DFT results

Calculations on Na3AlAsP (C2/m) with r²SCAN yield a volume per atom of 23.2 Å^3/atom. With HSE06, we obtain for PbCd$_{2}$S$_{3}$ (Imm2, orthorhombic) a theoretical band gap of 2.53 eV.